{"formula": "Mo adatom on a free-standing 1H-WSe₂ monolayer with a V_Se2 column vacancy (top and bottom Se of the same column missing)", "xc": "rev-vdW-DF2 on r2SCAN+rVV10 geometries", "remark": "the same calculation in r2SCAN+rVV10 missed its lab check", "maximum binding energy over all sites, relative to the free atom (positive = bound) [eV]": 4.14, "saddle-point energy for passing through, measured from the free-atom limit [eV]": -2.08, "energy at the most stable site relative to an adatom on the pristine sheet [eV]": -3.31, "transition-state energy for passing through the sheet, relative to an adatom on the pristine sheet [eV]": -1.25}
{"formula": "pristine rutile TiO₂(110)", "case": "reaction Ti(CH3COO)2* + CH3COOH(g) → Ti(CH3COO)3* + H* (on O) at a top Ti atom (originally bonded to 5 O), 1.15 nm² supercell", "xc": "HSE06-D3(BJ)//r2SCAN+rVV10", "remark": "not checked against measurements; a state may be metastable; sensitive to the slab's thickness", "reaction energy of ligand uptake [eV]": -0.69}
{"formula": "anatase TiO2 with 1 Sn for Ti in 8 formula units", "case": "(001) film at +2% biaxial strain, space group P2", "xc": "r2SCAN+rVV10", "remark": "not checked against measurements", "strain energy with respect to the stress-free structure [meV per formula unit]": 25.6, "½(σ11 + σ22) in the film plane (positive when tensile) [GPa]": 5.8}
{"formula": "wurtzite CoO(0001) with 5.7 bridging OH per nm² (a model of cobalt's native oxide)", "case": "reaction Ru(tmm)(CO)3 → Ru(tmm)(CO)2* + CO (Ru(tmm)(CO)3 = tricarbonyl(trimethylenemethane)ruthenium) at a full inhibitor layer of acetylacetone (enol) (bound by Hacac + OH* → C5H7O2* + H2O; 2.8 per nm²), 1.40 nm² cell", "xc": "optB88-vdW//r2SCAN+rVV10", "remark": "not checked against measurements; a higher saddle may lie on the way; this method nearly closes the oxide's gap", "transition-state energy relative to the separated reactants [eV]": 1.86, "transition-state energy relative to the adsorbed state [eV]": 2.62, "change in transition-state energy on inhibition, inhibited minus uninhibited, most favourable site on each surface [eV]": 1.24}